Computed values

compound	symmetry	theory	result
orthorhombic AgPdSbO₄	Imma, No. 74	r2SCAN	first-order pressure coefficient of the electronic gap -0.6 meV/GPa; calculated band-gap deformation potential dE_g/d ln V 0.07 eV; calculated hydrostatic deformation potential of the lowest direct gap (dE/d ln V) 0.07 eV; bulk modulus under hydrostatic loading 116 GPa
trigonal AgAuV₂S₄	P3̄m1, No. 164	r2SCAN	first-order pressure coefficient of the electronic gap -19.8 meV/GPa; calculated band-gap deformation potential dE_g/d ln V 1.30 eV; calculated hydrostatic deformation potential of the lowest direct gap (dE/d ln V) -4.26 eV; d ln M/d ln V 7.13; bulk modulus under hydrostatic loading 65.4 GPa
NaCl·2H2O	P21/c	r2SCAN+rVV10	first-order pressure coefficient of the electronic gap 161 meV/GPa; calculated band-gap deformation potential dE_g/d ln V -3.62 eV; calculated hydrostatic deformation potential of the lowest direct gap (dE/d ln V) -3.62 eV; bulk modulus under hydrostatic loading 22.4 GPa
monoclinic Sr₃LaCo₂Ta₂O₁₂	Pm, No. 6	r2SCAN+U	first-order pressure coefficient of the electronic gap -21.9 meV/GPa; calculated band-gap deformation potential dE_g/d ln V 3.50 eV; calculated hydrostatic deformation potential of the lowest direct gap (dE/d ln V) 3.50 eV; d ln M/d ln V 0.08; bulk modulus under hydrostatic loading 160 GPa